r²SCAN+rVV10 predicts that the reaction 1/2 H2(g) → H(surface) on clean (2×2) adatom-reconstructed Si(111) surface, with rest atoms, after uptake of 2.6 H atoms/nm² (periodic surface cell, 1.53 nm² in area) (remark: this method missed its lab check on metals; a rebuilt layer, which a real surface needn't reach) has a mean energy change of the reaction on going from zero to this coverage of -1.05 eV and a mean energy of reaction for raising the coverage from 1.3 per nm² to this value of -1.15 eV.
RPBE//r²SCAN+rVV10 predicts that the reaction O(g) → O(surface) on TiN (100) surface, bare before adsorption, with 8.4 × 10¹⁴ O atoms/cm² adsorbed (periodic surface cell, 0.71 nm² in area) (remark: not checked against measurements; a rebuilt layer, which a real surface needn't reach; the slab may be too thin) has a mean energy change of the reaction on going from zero to this coverage of -5.80 eV.
HSE06//r²SCAN+rVV10 predicts that the reaction O(surface) + 2 HCl(g) → 2 Cl(surface) + H2O(g) on initially clean bixbyite In2O3(111) with 1.7 O atoms per nm² each replaced by 2 Cl (periodic surface cell, 1.78 nm² in area) (remark: not checked against measurements) has a mean energy change of the reaction on going from zero to this coverage of -2.78 eV and a mean energy of reaction for raising the coverage from 0.6 per nm² to this value of -2.70 eV.
r²SCAN+rVV10 gives the reaction HCl(g) → HCl(surface, split or whole) on amorphous HfO2 with 6.7 OH per nm², after adsorbing 3.3 HCl per nm² (1.20 nm² cell) (remark: not checked against measurements; a rebuilt layer, which a real surface needn't reach; one patch of a glass that a learned potential made) a mean energy change of the reaction on going from zero to this coverage of -1.49 eV and a mean energy of reaction for raising the coverage from 1.7 per nm² to this value of -1.40 eV.
r²SCAN+rVV10 gives the reaction H2S(g) → S(surface) + H2(g) on initially clean Al(111) after adsorption of 4.8 S atoms per nm² (periodic surface cell, 0.83 nm² in area) (remark: this method missed its lab check) a mean energy change of the reaction on going from zero to this coverage of -1.82 eV.
r²SCAN+rVV10 predicts that the reaction 1/2 Cl2(g) → Cl(surface) on initially bare Ge(100), with buckled dimers (p(2×2)), after adsorbing 12.5 Cl per nm² (1.28 nm² cell) (remark: this method missed its lab check on metals; a rebuilt layer, which a real surface needn't reach) has a mean energy change of the reaction on going from zero to this coverage of -1.80 eV and a mean energy of reaction for raising the coverage from 9.4 per nm² to this value of -1.49 eV.
HSE06//r²SCAN+rVV10 predicts that the reaction HF(g) → HF(surface, split or whole) on OH-bearing a-Ta2O5 + 0.8 HF(ads)/nm² in a rearranged geometry (periodic surface cell, 1.27 nm² in area) (remark: not checked against measurements; one patch of a glass that a learned potential made) has a mean energy change of the reaction on going from zero to this coverage of -1.09 eV.
HSE06//r²SCAN+rVV10 predicts that the reaction HF(g) → F(surface) + 1/2 H2(g) on GaN (10-10) surface, bare before adsorption, with 18.3 × 10¹⁴ F atoms/cm² adsorbed (periodic surface cell, 0.99 nm² in area) (remark: not checked against measurements; a rebuilt layer, which a real surface needn't reach) has a mean energy change of the reaction on going from zero to this coverage of -0.23 eV.
r²SCAN+rVV10 predicts that the reaction Br(g) → Br(surface) on initially clean Cu(111) after adsorption of 1.5 Br atoms per nm² (periodic surface cell, 0.66 nm² in area) (remark: this method missed its lab check) has a mean energy change of the reaction on going from zero to this coverage of -3.34 eV.
rev-vdW-DF2//r²SCAN+rVV10 predicts that the reaction 1/2 O2(g) → O(surface) on H-terminated Si0.5Ge0.5(100)-(2×1) (one H per dimer atom) after adsorption of 0.8 O atoms/nm² (periodic surface cell, 1.23 nm² in area) (remark: r2SCAN+rVV10 missed its lab check on metals; a rebuilt layer, which a real surface needn't reach; one random arrangement of the alloy) has a mean energy change of the reaction on going from zero to this coverage of -3.45 eV.
r²SCAN+rVV10 predicts that the reaction O(surface) + 2 HCl(g) → 2 Cl(surface) + H2O(g) on initially clean α-Al2O3(0001) slab in which 5.1 oxygen atoms per nm² have each been exchanged for 2 Cl (periodic surface cell, 1.37 nm² in area) (remark: not checked against measurements; a rebuilt layer, which a real surface needn't reach) has a mean energy change of the reaction on going from zero to this coverage of -0.90 eV and a mean energy of reaction for raising the coverage from 2.9 per nm² to this value of -0.10 eV.
RPBE//r²SCAN+rVV10 gives the reaction 1/2 H2(g) → H(surface) on initially clean Mo(110) after adsorption of 28.6 H atoms per nm² (periodic surface cell, 0.84 nm² in area) (remark: r2SCAN+rVV10 missed its lab check; a rebuilt layer, which a real surface needn't reach) a mean energy change of the reaction on going from zero to this coverage of -0.15 eV and a mean energy of reaction for raising the coverage from 21.5 per nm² to this value of 0.36 eV.
r²SCAN+rVV10 predicts that the reaction Cl(g) → Cl(surface) on AlN (10-10) surface, bare before adsorption, with 4.3 × 10¹⁴ Cl atoms/cm² adsorbed (periodic surface cell, 0.93 nm² in area) (remark: not checked against measurements; a rebuilt layer, which a real surface needn't reach) has a mean energy change of the reaction on going from zero to this coverage of -3.43 eV.
RPBE//r²SCAN+rVV10 predicts that the reaction 2 N(surface) + 3 H2O(g) → 3 O(surface) + 2 NH3(g) on initially bare β-Si3N4(10-10), after replacing 2 N by 3 O at 3.0 places per nm² (1.32 nm² cell) (remark: not checked against measurements; a rebuilt layer, which a real surface needn't reach; this coverage is unstable against its neighbours, or a lower structure was missed) has a mean energy change of the reaction on going from zero to this coverage of -5.75 eV and a mean energy of reaction for raising the coverage from 2.3 per nm² to this value of -3.33 eV.
r²SCAN+rVV10 predicts that the reaction Br(g) → Br(surface) on initially bare Pt(111), after adsorbing 15.0 Br per nm² (0.80 nm² cell) (remark: this method missed its lab check; a rebuilt layer, which a real surface needn't reach; r2SCAN+rVV10's magnetism here may be an artefact) has a mean energy change of the reaction on going from zero to this coverage of -2.24 eV.
r²SCAN+rVV10 gives the reaction OH(surface) + 1/2 Cl2(g) → Cl(surface) + 1/2 O2(g) + 1/2 H2(g) on OH-terminated MgO(111) (initial bridging hydroxyl density 13.1 nm⁻²) with 3.3 OH/nm² exchanged for Cl (periodic surface cell, 0.92 nm² in area) (remark: not checked against measurements) a mean energy change of the reaction on going from zero to this coverage of 1.31 eV.